First-principles data

Formula  Space group  Method  Result
cubic AgCr₂Te₄  Fd3̄m  PBEsol  electronic mean free path λ at T = 300 K weighted by contribution to the current 9.4 nm; current spin polarization (majority spin positive) -52 %
Co6Ge2Si  Amm2  PBEsol  electronic mean free path λ at T = 300 K weighted by contribution to the current 1.6 nm; absolute spin polarisation of the current 0.0 %